DFT results

orthorhombic Ge7C3 (Imm2) by SevenNet-l3i5 (machine-learned potential) (remark: doubtful: it relaxed to a cell whose proportions differ from the given one's by over 8%) → lowest optical phonon at the zone centre (negative if imaginary) 65.08 cm⁻¹
trigonal Cd4Se3Te (P3m1) by DFT (r2SCAN) → calculated band gap 0.6 eV